Compound & Symmetry & Case & Method & Remark & Result \\
\hline
α-Al2O3 & - & complex of nitrogen on the oxygen site and a copper interstitial (N_O–Cu_i), charge +3, spin 3/2, about C1 symmetry, nucleus: O with 4 Al at 1.85 to 1.98 Å, 2.58 Å from the atom with the most spin & r2SCAN on HSE06 geometries & in a test radical the isotropic part was over 25% off the all-electron value & isotropic hyperfine parameter a for ¹⁷O -5.78 MHz; ¹⁷O anisotropic hfi parameter (A∥ − a)/2 -3.83 MHz \\
monoclinic HfO2 & - & complex of magnesium on the hafnium site and zirconium on the hafnium site (Mg_Hf–Zr_Hf), charge -1, spin 1/2, about C1 symmetry, nucleus: O with 3 Hf at 2.03 to 2.16 Å, 2.82 Å from the atom with the most spin & PBEsol on HSE06 geometries & this charge is never the stable one & isotropic hyperfine parameter a for ¹⁷O -4.20 MHz; ¹⁷O anisotropic hfi parameter (A∥ − a)/2 -9.64 MHz; quadrupolar coupling constant χ of oxygen-17 -1.08 MHz; ∫(ρ↑ − ρ↓) dV over the atom's Voronoi cell 0.060 electrons \\
monoclinic ZrO2 & P21/c & Mo on Zr's site, charge -1, spin 3/2, about C1 symmetry, nucleus: O with 2 Zr at 2.04 to 2.08 Å and 1 Mo at 2.06 Å, 2.06 Å from the atom with the most spin & DD-PBE0 on HSE06 geometries & - & isotropic hyperfine parameter a for ¹⁷O 0.25 MHz; ¹⁷O anisotropic hfi parameter (A∥ − a)/2 1.78 MHz; ∫(ρ↑ − ρ↓) dV over the atom's Voronoi cell 0.070 electrons \\
HfZrO4 & Pc & La on Hf's site next to Ta on Hf's site, polar orthorhombic phase, Hf and Zr in alternate (001) planes, charge -1, spin 1/2, about C1 symmetry, nucleus: O with 1 Ta at 2.09 Å, 2 Zr at 2.13 to 2.26 Å and 1 Hf at 2.27 Å, 2.09 Å from the atom with the most spin & HSE06 hybrid DFT & - & isotropic hyperfine parameter a for ¹⁷O 2.33 MHz; ¹⁷O anisotropic hfi parameter (A∥ − a)/2 -2.50 MHz; quadrupolar coupling constant χ of oxygen-17 -1.65 MHz; EFG asymmetry (V_xx − V_yy)/V_zz 0.76; ∫(ρ↑ − ρ↓) dV over the atom's Voronoi cell 0.025 electrons \\